Simulation summary

With DFT-r2SCAN, we obtain for diffusion of the O self-interstitial along the (110) twin boundary in monoclinic HfO2 (charge -2) (remark: this method missed its lab check; no finite-size charge correction) a migration barrier (along [001]) of 0.48 eV, a migration barrier (in the plane, perpendicular to [001]) of 0.92 eV and a migration barrier in the easiest direction minus the bulk's of 0.26 eV.

Calculations on the elementary step Al(CH3CH(CH2)CH3)(C5H4Et)* -> Al(C5H4Et)* + CH3CH(CH2)CH3* over Al/Ir-terminated IrAl(110) with harmonic transition-state theory on optB88-vdW//rev-vdW-DF2 (remark: the same calculation in rev-vdW-DF2 missed its lab check on barriers; an adsorbate's ring lies on the surface, and has nearly left its metal; a much lower path may exist) yield a log10 of the forward rate constant in s⁻¹ (200 °C) of -0.9, a log10 of the forward rate constant in s⁻¹ (300 °C) of 1.8 and a log10 of the forward rate constant in s⁻¹ (400 °C) of 3.6.

Calculations on an O atom (bonded to 1 In, 1 Ga and 2 Zn; 2.90 Å from the defect) at an O vacancy holding one H (charge +1; as H on metal; the missing O was bonded to 1 In, 1 Ga and 1 Zn; nearest metals Ga at 1.9 Å, Zn at 1.9 Å, In at 2.2 Å, Ga at 3.5 Å and Ga at 3.5 Å) in amorphous InGaZnO4 quenched at 3 K/ps with HSE06 on r2SCAN geometries (remark: such values missed their lab check; a learned potential made the glass) yield a quadrupole coupling C_Q of ¹⁷O of -1.30 MHz.

With DFT-HSE06, we obtain for the O interstitial near the SiO2/4H-SiC(11-20) interface (1.4 Å into the 4H-SiC from interface 1, bonded to 2 Si at charge +2, bonded to 3 Si at charge -2) (remark: one site in one model; one charge is only metastable; includes a wider rearrangement of the stack; the defect moves or rebonds away from this site; this method missed its lab check) a transition level above valence band of amorphous SiO2 (0/-2) of 5.90 eV, a transition level below conduction band of amorphous SiO2 (0/-2) of 1.57 eV, a transition level above valence band of 4H-SiC (-1/-2) of 3.25 eV, a transition level below conduction band of 4H-SiC (-1/-2) of -0.12 eV, a transition level above valence band of amorphous SiO2 (-1/-2) of 5.65 eV and a transition level below conduction band of amorphous SiO2 (-1/-2) of 1.82 eV.

With ωB97M-V//ωB97X-D3(BJ), we obtain for the gas-phase dissociation HfCl(NMe2)2⁺ → HfCl(NMe2) + NMe2⁺ (rearranged) (remark: not checked against measurements; the spin-orbit correction may lower a closed shell slightly too much) a dissociation energy at 0 K of 3.58 eV.

With RPBE ΔSCF on r2SCAN+rVV10 geometries, we obtain for a Si atom (in SiH3; bonded to 3 H, and to Pt of the surface) of the adsorbed product of the step SiH4 → SiH3* + H* on clean Pt(111) (adsorbed at an areal density of 0.94/nm²) (remark: its lab check passed, but had no case like this; the program warned about the relaxation's electronic state; the product may have lower forms) a core-level Si 2p3/2 binding energy (from the Fermi level, calibrated to one measured line) of 99.08 eV.

With DFT-HSE06, we obtain for a complex of carbon incorporated on the oxygen sublattice and tantalum incorporated on the hafnium sublattice in ordered Hf0.5Zr0.5O2 (space group No. 7) (polar orthorhombic phase, Hf and Zr in alternate (001) planes, charge 0, spin 1/2, on the O site with 2 Hf and 1 Zr at a mean 2.11 Å, about C1 symmetry, nucleus: O with 1 Hf at 2.05 Å, 1 Ta at 2.11 Å and 1 Zr at 2.19 Å, 2.69 Å from the atom with the most spin) (remark: this charge is never the stable one) a principal ¹⁷O hyperfine value (smallest in size) of -3.63 MHz, a principal ¹⁷O hyperfine value (middle in size) of -3.85 MHz, a principal ¹⁷O hyperfine value (largest in size) of -23.6 MHz and a core-polarization part of the isotropic ¹⁷O hyperfine coupling of 5.21 MHz.

Calculations on gaseous Cu(NMe2)2 (name: bis(dimethylamido)copper) with binary-encounter-Bethe (BEB) theory on Hartree-Fock orbitals with an ωB97M-V threshold (remark: not checked against measurements; its ionization threshold is unsure) yield an electron-impact ionization rate coefficient (Maxwellian electrons, kT = 2 eV) of 8.5e-16 m³/s, an electron-impact ionization rate coefficient (Maxwellian electrons, kT = 3 eV) of 4.8e-15 m³/s, an electron-impact ionization rate coefficient (Maxwellian electrons, kT = 5 eV) of 2.6e-14 m³/s and an electron-impact ionization rate coefficient (Maxwellian electrons, kT = 10 eV) of 1.2e-13 m³/s.

With LC-ωPBE-D3(BJ)/SMD//B3LYP-D4, we obtain for Si-Si scission by OH⁻(aq) (Si model cluster: SiF3-Si(OH)3) (associative attack at 1 molar etchant, with 3 more water molecules included explicitly) (remark: this method missed its lab check; the change with temperature is unreliable) a log10 of the Eyring rate per bond in s⁻¹ (80 °C, 1 mol/L of etchant) of -3.4.

With ωB97M-V/SMD//B3LYP-D4, we obtain for the aqueous cleavage of the Si-Cl bond of Si(SiH3)3-Cl (a cluster model of silicon after a halogen's etch) by HF2⁻ (2 further explicit waters, etchant at 1 mol/L, associative path) (remark: this method missed its lab check) an electronic energy of the reactant complex relative to the separated reactants of -38.9 kJ/mol, an electronic energy of the first transition state relative to the separated reactants (Si-F forms) of -40.0 kJ/mol, an electronic energy of the intermediate relative to the separated reactants (adduct) of -72.8 kJ/mol and an electronic energy of the product complex relative to the separated reactants of -83.7 kJ/mol.

With rev-vdW-DF2//r2SCAN+rVV10, we obtain for Cl/GaN(10-10) with 8.1 Cl atoms nm⁻² adsorbed on the originally clean surface (0.99 nm² surface cell) (remark: a rebuilt layer, which a real surface needn't reach) a shift of the vacuum level from the unmodified surface (against the potential deep in the slab) of 1.90 eV.

With rev-vdW-DF2, we obtain for the sublimation Al2(C5H10N)2(Me)4(s) → Al2(C5H10N)2(Me)4(g) (C5H10N has SMILES [NH-]C1CCCC1) (molecular crystal, space group P41212, 4 formula units per primitive cell) (remark: this method missed its lab check on differences between like compounds) a change in zero-point energy on sublimation of -3.3 kJ/mol.

With HISS, we obtain for an Al vacancy near the interface of SiO2 on the polar faces of Al0.25Ga0.75N (5.8 Å into the Al0.25Ga0.75N from interface 1, the metal face, (0001), of Al0.25Ga0.75N against SiO2, at a site bonded to 4 N) (remark: one site in one model; a metastable level in HSE06; the defect moves or rebonds away from this site; not converged with the cell's size; an unsure charge correction; the same calculation in HSE06 missed its lab check) a transition level above valence band of Al0.25Ga0.75N (+3/+2) of 1.66 eV.

Calculations on the recoil ejection of HF from the surface of α-cristobalite SiO2(101) bearing 4.9 F per nm², subsequently dosed with 4.9 HF per nm² (HF kicked as a whole along the outward surface normal, no covalent bonds to the surface, F 1.21 Å below the highest atom, 1.63 nm² cell, 0 K) with r2SCAN+rVV10 on r2SCAN geometries (remark: not checked against measurements) yield a frozen-atom removal energy (to take neutral HF far away with every atom frozen) of 1.20 eV.

With LAK on r2SCAN geometries, we obtain for a Ga atom (bonded to 4 O; 3.68 Å from the defect) at an O vacancy holding two H (charge 0; as two H on metals; the missing O was bonded to 3 Ga; nearest metals Ga at 1.7 Å, Ga at 2.1 Å, Ga at 2.9 Å, Ga at 3.2 Å and Ga at 3.5 Å) in am-Ga2O3 (remark: such values missed their lab check; a learned potential made the glass) a quadrupole coupling C_Q of ⁷¹Ga of -25.9 MHz.

With r2SCAN+rVV10, we obtain for C on Mg's site in MgZnSe2 (space group P-4m2) (an ordered alloy) (remark: this charge state isn't settled) a distance from the C atom to its nearest neighbour, Se (charge -2) of 1.82 Å and a displacement of the C atom from the lattice site (charge -2) of 3.00 Å.

Calculations on the reaction N-HfCl3* + N2H4 → N-HfCl2(NHNH2)* + HCl (co-reactant's ligand exchange; following N-H* + HfCl4 → N-HfCl3* + HCl; the grafted Hf is bonded to one N and three NH2 of the surface) on β-Si3N4(0001) with 6.0 NH2 and 6.0 NH per nm² (1.50 nm² cell) with ωB97M-V//r2SCAN+rVV10 (remark: r2SCAN+rVV10 missed its lab check on barriers; a higher saddle may lie on the way) yield an activation barrier (largest rise from a minimum to a saddle) of 1.50 eV.

With RPBE on r2SCAN geometries, we obtain for chromium incorporated on the nickel sublattice in trinickel silicide (Ni3Si) (space group No. 221) (chemical potentials bounded by the elemental phases or spontaneous vacancy formation, competing compounds not considered) (remark: not checked against measurements) a solution energy (Ni-rich, Cr from bulk Cr) of 0.77 eV and a solution energy (Si-rich, Cr from bulk Cr) of 0.20 eV.

With PBEsol on HSE06 geometries, we obtain for a complex of fluorine incorporated on the oxygen sublattice and yttrium incorporated on the aluminum sublattice in sapphire (alumina) (charge 0, spin 1/2, about C1 symmetry, nucleus: O with 4 Al at 1.87 to 2.07 Å, 2.97 Å from the atom with the most spin) (remark: this charge is never the stable one) an isotropic ¹⁷O hyperfine coupling a of -73.7 MHz, an axial ¹⁷O hyperfine coupling b (A∥ = a + 2b) of -4.07 MHz, a quadrupole coupling eQVzz/h of ¹⁷O of 2.02 MHz and a net spin on the atom (in its Voronoi cell) of 0.044 electrons.

With ωB97M-V/C-PCM//B3LYP-D4, we obtain for Si-Si oxidation by H2SO5(aq) at SiHF-Si (edge of H-passivated Si10 cage, Si(100) cluster model) (nonconcerted oxidation, 3 additional explicit H₂O, 1 M preformed etchant complex) (remark: this method missed its lab check) a Gibbs energy barrier at 25 °C (largest rise from the reactants or any minimum reached first) of 113.8 kJ/mol and a log10 of the Eyring rate per bond in s⁻¹ (25 °C, 1 mol/L of preassociated etchant) of -7.1.

With r2SCAN with HSE06 band edges, we obtain for Bi on Ca's site in CaF2 (space group Fm-3m) (in the growth that favours it most, with chemical potentials relative to the elements of 0 eV for Bi and -5.75 eV for Ca) (remark: an unsure finite-size correction; not checked against measurements) a formation energy with Fermi level at valence band top (charge +3) of -6.48 eV, a formation energy with Fermi level at valence band top (charge +2) of -5.92 eV and a formation energy with Fermi level at valence band top (charge -3) of 25.05 eV.

Calculations on MgZnO2 (Pmc2₁) with 6.25% Ta substitution for Mg (1.3×10²¹ cm⁻³) (ordered alloy, periodic array of neutral dopants, at the undoped r2SCAN lattice, site symmetry 1, no spin-orbit coupling) with DFT-r2SCAN (remark: the same calculation in HSE06 missed its lab check; another form is close in energy, and other methods may prefer it) yield a calculated change in the band gap (undoped host with as many electrons in jellium) of -0.030 eV, a rise of the absorption edge (undoped host with as many electrons in jellium) of 1.085 eV, an optical effective mass (undoped host with as many electrons in jellium) of 0.505 m_e and a unscreened plasma energy (undoped host with as many electrons in jellium) of 1.90 eV.

Calculations on gaseous Co(MeCp)(CO) (name: carbonyl(methylcyclopentadienyl)cobalt) with binary-encounter-Bethe (BEB) theory on G0W0 levels//ωB97X-D3(BJ) (remark: not checked against measurements) yield an electron-impact ionization rate coefficient (Maxwellian electrons, kT = 2 eV) of 9.3e-16 m³/s, an electron-impact ionization rate coefficient (Maxwellian electrons, kT = 3 eV) of 5.6e-15 m³/s, an electron-impact ionization rate coefficient (Maxwellian electrons, kT = 5 eV) of 3.1e-14 m³/s and an electron-impact ionization rate coefficient (Maxwellian electrons, kT = 10 eV) of 1.5e-13 m³/s.

With rev-vdW-DF2, we obtain for 5-layer WSe2 with AbA CaC AbA BaB AbA stacking (site order: bottom to top, uppercase = anion) (remark: not checked against measurements; sensitive to the choice of valence shells) an interlayer binding energy (per interface) of 22.79 meV/Å².